Calculated properties

BiRuO$_3$ [Pm-3m] | DFT (PBE) | net magnetization: 0.22 μB/atom
Ru$_6$LaDyC$_4$ [P6/mmm], (11-20)-plane biaxial strain: +1.2% | DFT (r2SCAN) | net magnetization: 0.41 μB/atom
Ni$_5$Co$_4$Fe$_2$Mn [Pmmm], pressure: 8 GPa | DFT (PBEsol) | net magnetization: 1.25 μB/atom
AgAlMn2O6 [P4/mmm] | DFT (PBEsol) | net magnetization: 0.60 μB/atom